HfO2 (space group Pca21, orthorhombic), complex formed by a Sr dopant on a Hf site and a Sr dopant on a Hf site (Sr_Hf–Sr_Hf), charge -1, spin 1/2, about C1 symmetry, nucleus: O with 1 O at 2.06 Å and 4 Hf at 2.14 to 2.29 Å, 2.06 Å from the atom with the most spin
functional: HSE06
remark: the electron may be partly the host's own
¹⁷O hyperfine coupling (Axx + Ayy + Azz)/3: -84.5 MHz
anisotropic ¹⁷O hyperfine coupling constant b (A∥ = a + 2b): -56.9 MHz
electric quadrupole interaction constant eQV_zz/h of O-17: -5.60 MHz
asymmetry parameter η: 0.39
integrated spin magnetization in the atom's Voronoi volume: 0.346 electrons
site-projected net spin of s character (PAW sphere): 0.012 electrons